{"compound": "α-cristobalite SiO2(101) with 4.9 single silanols per nm²", "system": "reaction O-SiH2(NHtBu)* + NH2 → O-SiH(NHtBu)* + NH3 (hydrogen abstraction by a radical; following O-H* + SiH2(NHtBu)2 → O-SiH2(NHtBu)* + tBuNH2; the grafted Si is bonded to one O of the surface), 1.63 nm² cell", "method": "RPBE//r²SCAN+rVV10", "remark": "not checked against measurements", "ΔE from infinitely separated reactants to infinitely separated products [eV]": -0.92, "reaction energy from isolated reactants to adsorbed products (before desorption) [eV]": -1.06, "ΔE_des (gaseous product) [eV]": 0.14}
{"compound": "hydroxylated α-Al2O3(0001), with 15.3 bridging OH per nm²", "system": "reaction O-AlMeCl* + O → O-AlCl(CH2)* + OH (hydrogen abstraction by a radical; following O-H* + AlMe2Cl → O-AlMeCl* + CH4; the grafted Al is bonded to one O and two OH of the surface), 1.37 nm² cell", "method": "HSE06-D3(BJ)//r²SCAN+rVV10", "remark": "not checked against measurements", "ΔE from infinitely separated reactants to infinitely separated products [eV]": -0.19, "reaction energy from isolated reactants to adsorbed products (before desorption) [eV]": -0.67, "ΔE_des (gaseous product) [eV]": 0.49}
{"compound": "reaction Ir(MeCp)(chd)* + O* → Ir(cyclo[C(CH2)CHCHCHCH])(chd)* + OH* on Ir(100)", "system": "chd: 1,3-cyclohexadiene", "method": "r²SCAN+rVV10//rev-vdW-DF2", "remark": "this method puts whole depositions too far uphill; an adsorbate's ring lies on the surface, and has nearly left its metal", "ΔE_r (each adsorbed species calculated separately) [eV]": -1.64}
{"compound": "(2×1)-reconstructed Si₀.₅Ge₀.₅(100) surface with each dimer atom terminated by one hydrogen atom", "system": "etch step F2(g) → F (on a further Si) + F (on the site's own Si), with the surface's Ge-Si (the named bond) parted, and Ge-H formed (the first reaction of F2 near the Si-Ge back bond of (*Ge)2(*GeH)SiH), near the site: one Ge that starts bonded to Si at 2.39, Si at 2.40, Si at 2.44 and Ge at 2.45 Å, 1.22 nm² cell", "method": "r²SCAN+rVV10", "remark": "not checked against measurements; one random arrangement of the alloy", "reaction energy ΔE_r (product relative to isolated reactants) [eV]": -5.90}
{"compound": "clean hexagonal La₂O₃(0001) surface", "system": "ligand transfer O* + Hhfac → O-H* + hfac*, which hands hfac to a top La atom (originally bonded to 6 O), 1.20 nm² cell", "method": "rev-vdW-DF2//r²SCAN+rVV10", "remark": "not checked against measurements", "ΔE from the separated reactants to the product [eV]": -1.96}
{"compound": "reaction Ru(C6H6)(chd)* → Ru(cyclo[CH2CHCHCHCHCH])(C6H6)* + H* on Ru(10-11)", "system": "chd: 1,3-cyclohexadiene", "method": "optB88-vdW//rev-vdW-DF2", "remark": "this method puts whole depositions too far uphill; an adsorbate's ring lies on the surface, and has nearly left its metal", "ΔE_r (each adsorbed species calculated separately) [eV]": -3.38}
{"compound": "the reaction CNH2* → NH2* + C* on Al/Cu-terminated η2-CuAl(001) (axes b < c < a)", "method": "optB88-vdW//rev-vdW-DF2", "remark": "not checked against measurements", "ΔE_r (each adsorbed species calculated separately) [eV]": -0.98}
{"compound": "acac* → CH₃CCHC(CH₃)O* + O* step on an Al-terminated NiAl(100) slab", "system": "acac: acetylacetonate", "method": "rev-vdW-DF2", "remark": "not checked against measurements", "ΔE_r (each adsorbed species calculated separately) [eV]": -0.98}
{"compound": "surface reaction CH₃OH(ads) + I(ads) → CH₃O(ads) + HI(ads) on Mo(321) bearing 5.4 preadsorbed I per nm²", "system": "1.11 nm² cell", "method": "rev-vdW-DF2", "remark": "not checked against measurements", "ΔE_r (each adsorbed species calculated separately) [eV]": 0.34}
{"compound": "the reaction HfHCl2* → HfHCl* + Cl* on Hf/N-terminated HfN(100)", "method": "rev-vdW-DF2", "remark": "this method puts whole depositions too far uphill", "ΔE_r (each adsorbed species calculated separately) [eV]": 0.31}
{"compound": "clean InP(110)", "system": "etch step (*Cl)(*PCl)InCl2 → the surface without it + InCl3(g) (InCl3 leaving; once the site has reacted with 3 Cl2), 1.47 nm² cell", "method": "r²SCAN+rVV10", "remark": "not checked against measurements; it's only for a move to another site", "ΔE_r for forming the adsorbed products, before they desorb [eV]": 0.00}
{"compound": "loss of the CH₃CH(CH₂)CH₃ ligand from Al(CH₃CH(CH₂)CH₃)Cl₂* to form AlCl₂* and CH₃CH(CH₂)CH₃* on the Al-terminated (10-11) surface of Ni₂Al₃", "method": "RPBE//rev-vdW-DF2", "remark": "this method puts whole depositions too far uphill", "ΔE_r (each adsorbed species calculated separately) [eV]": 0.19}
{"compound": "Ge(111) with every top Ge atom bearing a single H", "system": "etch step (*Ge)2GeBr2 + Br2(g) → (*Ge)GeBr3 + *GeBr (Br2 breaking the Ge-Ge back bond; once the site has reacted with 1 HBr), 1.25 nm² cell", "method": "RPBE//r²SCAN+rVV10", "remark": "not checked against measurements; a ligand bridges two atoms, which the equation doesn't show; other bonds change too", "ΔE from the separated reactants to the product [eV]": -0.04}
{"compound": "fluorinated m-ZrO₂(-111) with 18.0 F/nm²", "system": "ligand transfer F* + AlCl(CH3)2 → Cl* + AlF(CH3)2, which hands Cl to a top Zr atom (originally bonded to 5 F and 3 O; already with 1 Cl in place of as many F), 1.33 nm² cell", "method": "rev-vdW-DF2//r²SCAN+rVV10", "remark": "not checked against measurements; the ligand ends on another atom; the starting surface has a lower form; the surface is metastable, as it has a lower form", "ΔE_r from isolated reactants to desorbed products [eV]": 0.05, "E_des(product) [eV]": 0.73}
{"compound": "β-Si₃N₄(0001) slab with 6.0 NH₂ and 6.0 NH surface sites per nm²", "system": "reaction N-H* + N-Al(NH2)2* → (N)2Al(NH2)* + NH3 (condensation; following N-H* + AlMe3 → N-AlMe2* + CH4 and then N-AlMe2* + NH3 → N-AlMe(NH2)* + CH4 and then N-AlMe(NH2)* + NH3 → N-Al(NH2)2* + CH4; the grafted Al is bonded to one N and two NH2 of the surface), 1.50 nm² cell", "method": "rev-vdW-DF2//r²SCAN+rVV10", "remark": "not checked against measurements", "reaction energy to the separated products [eV]": 1.13, "E_rxn to the separated products, at the best site found [eV]": 0.29, "reaction energy excluding product desorption [eV]": 0.45, "ΔE_des (gaseous product) [eV]": 0.68}
{"compound": "the reaction AlHF2* → AlHF* + F* on Pt(111)", "method": "r²SCAN+rVV10//rev-vdW-DF2", "remark": "this method puts whole depositions too far uphill", "ΔE_r (each adsorbed species calculated separately) [eV]": 1.22}